Computed values

Within r2SCAN meta-GGA, orthorhombic CsTc2F11 (space group Ibam) is found to have a ΔE_hull of 0.0 meV atom⁻¹, a cohesive energy of 4.11 eV per atom and a mass per unit volume of 3.47 g/cm³.
orthorhombic Na2LiZnCl5 (space group Cmc21) was studied in r2SCAN meta-GGA, where its ΔE_hull equals 51 meV atom⁻¹, its cohesive energy equals 3.12 eV per atom and its mass per unit volume equals 2.52 g/cm³.